DFT results

formula & space group & system & functional & shortest Ga–O separation, defect charge +1 [Å] & displacement of Ga from the lattice site in charge state +1 [Å] & shortest Ga–O separation, defect charge 0 [Å] & displacement of Ga from the lattice site in charge state 0 [Å] \\
\hline
O$_6$Pb$_2$TiZr & R3m, No. 160 & Ga$_{\mathrm{Ti}}$ & DFT-r2SCAN & 1.95 & 0.13 & 1.97 & 0.09 \\